DFT results

monoclinic Ca3MnO4 (C2/m, #12), (010) in-plane biaxial strain of -0.5% by DFT (PBEsol) -> maximum local spin moment 4.310 μ_B, strain energy 0.539 meV atom⁻¹, average in-plane normal stress (+ tensile, − compressive) -1.201 GPa
tetragonal TiVO4 (I-4m2, #119), -3.6% [001] uniaxial strain by DFT (PBE) -> maximum local spin moment 0.948 μ_B, strain energy 4.647 meV atom⁻¹, σ_uniaxial (tensile > 0) -3.660 GPa
calcite-type CoCO3, +3% [0001] uniaxial strain by PBE+U -> maximum local spin moment 2.769 μ_B
orthorhombic AgMnMoO4 (Imma, #74) by r2SCAN meta-GGA -> maximum local spin moment 4.490 μ_B
MnAl2O4 spinel, (001) in-plane biaxial strain of -1.6% by DFT (PBEsol) -> maximum local spin moment 3.798 μ_B, strain energy 4.130 meV atom⁻¹, average in-plane normal stress (+ tensile, − compressive) -4.213 GPa; vs measured: unstrained MnAl2O4 (cubic, Fd-3m): ordered moment 3.91 μB (for Mn, 4.2 K)
NaEuHfWO6 (F-43m) by PBEsol+U -> maximum local spin moment 6.737 μ_B
monoclinic RuTaO4 (P21/c, #14) by DFT (PBE) -> maximum local spin moment 0.450 μ_B
Rb2MnF6 (Fm-3m), +0.8% biaxial strain in the (111) plane by HSEsol -> maximum local spin moment 2.895 μ_B